First-principles data

Compound	Symmetry	System	Functional	Result	experiment
Bi4S4I3Cl	Pm	-	r2SCAN+D3(BJ)	density 6.388 g/cm³; mean nearest-neighbor separation 2.773 Å; unit cell dimension a 8.506 Å; b lattice parameter 4.128 Å; c-axis length 10.22 Å; angle between the a and c axes of the conventional cell 90.99 deg	-
monoclinic Cs₄SnGeICl₁₁	#8	-	GGA-PBEsol	V/N 32 Å³ per atom	-
KAgSb2S4	C2	(100) surface, 13.6 Å film	PBE+D4	CBM depth below vacuum 3.4 eV	-
stishovite (SiO₂)	-	(110) slab, 6.0 Å thick layer	HSE06@PBE	IP 9.5 eV	SiO2 (amorphous): ionisation energy 9.4 eV